Simulation summary

Within PET-OMat-S (machine-learned potential), GeSc₂Te₄ (space group Cmme, #67) is found to have a bulk elastic modulus of 46 GPa.

Within DFT (r2SCAN), B2 NiAl (space group Pm-3m) (+3.6% uniaxial strain along [001]) is found to have a density of electronic states g(E) within roughly 0.2 eV on either side of the Fermi level of 0.407 states/eV per atom, a mean magnitude of the group velocity on the Fermi surface of 7.096 10⁵ m/s and a stress along the uniaxial loading direction (positive for tension) of 4.359 GPa.

Within HSE06@PBE, RbGaF4 (space group I-4m2) (on the lattice of CsGaF4) is found to have a calculated E_gap of 7.6 eV.

K₂Se₃ (space group Cmc2₁, #36) (-2% biaxial strain in the (010) plane) was studied in DFT (LDA) (remark: without LO-TO splitting), where its highest phonon wavenumber at q = 0 (without LO–TO splitting) equals 236 cm-1.

Ni₂H (space group R-3m, #166) (-0.5% uniaxial strain along [0001]) was studied in DFT (LDA), where its density of electronic states g(E) within roughly 0.2 eV on either side of the Fermi level equals 1.177 states/eV per atom, its mean magnitude of the group velocity on the Fermi surface equals 2.126 10⁵ m/s, its spin polarisation near the Fermi level equals -43.06 % and its largest atomic spin magnetic moment equals 0.185 μ_B.

Li₂MnCl₄ (space group Fmmm, #69) (+1.5% biaxial strain in the (001) plane) was studied in DFT (PBE), where its total magnetic moment per atom equals 0.0 μB/atom.

HfZrO₄ (space group P-42₁m, #113) was studied in DFT (PBE) (remark: doubtful), where its effective mass of electrons equals 0.89 m_0.

Within LAK, HfNb3O8 (space group Pmmm) (remark: doubtful: it includes the strain energy of another functional's geometry) is found to have a formation energy per atom of -3.0 eV/atom.

Within DFT (PBE), Cs₂AuInBr₆ (space group Fm-3m, #225) is found to have a minimum optical phonon frequency ω_min at the Γ point (imaginary modes negative) of -35.31 cm-1.

Within DFT (PBEsol), Mg3CTe (space group Pm-3m) (-1.6% biaxial strain in the (001) plane) is found to have a strain energy of 4.384 meV per atom and an avg. in-plane stress (+ = tension) of -2.522 GPa.

Within DFT (PBEsol), GaVC₂ (space group Cm, #8) (+4.5% biaxial strain in the (001) plane, other dimensions held) is found to have a nearest-neighbor distance averaged over all atoms of 1.941 Å, a d_min(Ga–first shell) of 2.052 Å and a longest Ga–neighbour distance in the first coordination sphere of 2.165 Å.

Within DFT (LDA), a free-standing 2D crystal of Ge₂SeTe (+1% biaxial strain in its plane) is found to have a CBM depth below vacuum of 3.9 eV.